Computed values

- Pd5GaAs in P4/mmm: r2SCAN permittivity at 633 nm (ε1) -10, permittivity at 633 nm (ε2) 34